First-principles data

formula, system, functional, remark, result
H at the (20-21)[1-210] symmetric tilt grain boundary of hcp Ru, one solute atom per 0.72 nm², r²SCAN, not checked against measurements; the host has moments that may be an artifact, "FS segregation energy with the solute in its most stable site on either fracture surface, interstitial site in bulk Ru as zero (negative = bound) -1.01 eV"
"N at the Ru/TiN coincidence phase boundary, (0001) plane of Ru against the Ti-terminated (111) plane of TiN", "one solute atom per 1.01 nm², matched at 16:13 surface cells, rotated by 13.9°, TiN strained by 0.3% and 0.3%", r²SCAN, "not checked against measurements; an idealized interface, with no sites tried inside the TiN; the conductor would break within itself first", "E_seg,FS (interstitial site in bulk Ru, solute on the TiN fracture surface, negative if favourable) -4.52 eV"